{"formula": "Si3N4 on polar-face Al0.25Ga0.75N", "case": "N vacancy (charge +3; 3.3 Å into the Al0.25Ga0.75N from the interface at the N face (000-1) of Al0.25Ga0.75N; nearest its centre are Al at 2.2 Å, Ga at 2.3 Å and Ga at 2.3 Å) in a stack", "xc": "PBEsol on HSE06 geometries", "remark": "atoms' shifts narrowly missed their lab check; one small model of the interface", "change in N 1s binding energy on introducing the defect (initial-state model, single atom, higher in value of 2 kinds of site 3.1 Å from the defect centre) [eV]": 1.27, "initial-state N 1s binding-energy shift caused by the defect (one atom 3.2 Å from the defect's centre, the 4th highest in value of 4 sorts there) [eV]": 0.65, "initial-state ΔBE(N 1s) due to the defect (single atom, 3rd highest ΔBE of 4 site types 3.2 Å from defect center) [eV]": 1.07, "initial-state N 1s CLS due to the defect, average of 2 atoms at r = 3.2 Å from the defect center, the 2nd highest of 4 sets at that distance [eV]": 1.15, "defect-induced N 1s XPS binding energy shift in the initial-state approximation for the one atom of the highest-valued of 4 types located 3.2 Å from the center of the defect [eV]": 1.23, "initial-state contribution to the defect-induced N 1s binding-energy shift ΔEB of an individual atom 3.3 Å from the defect center (algebraically lower of 2 distinct shifts at that distance) [eV]": 0.69}
{"formula": "orthorhombic Hf0.5Zr0.5O2 between TiN(111) electrodes with 5.6 more O per nm²", "case": "interstitial O (1.2 Å outside the electrode's outer plane that the polarization points towards; nearest its centre are O at 0.0 Å, Hf at 2.0 Å and Ti at 2.1 Å) in a stack", "xc": "PBEsol on r²SCAN geometries", "remark": "atoms' shifts narrowly missed their lab check; one small model of the interface; the oxide has a head-to-head domain wall; includes a wider rearrangement of the stack; atoms move off their sites", "initial-state contribution to the defect-induced N 1s binding-energy shift of an atom 3.0 Å from the defect's center [eV]": 0.00, "initial-state contribution to the defect-induced O 1s binding-energy shift of an atom 3.0 Å from the defect's center [eV]": -0.04, "initial-state contribution to the defect-induced O 1s binding-energy shift of an atom 3.1 Å from the defect's center [eV]": 0.02, "mean initial-state O 1s core-level shift (CLS) in binding energy due to the defect for 3 atoms at 3.2 Å from its centre [eV]": 0.00, "initial-state contribution to the defect-induced Ti 2p binding-energy shift of an atom 3.5 Å from the defect's center [eV]": 0.00}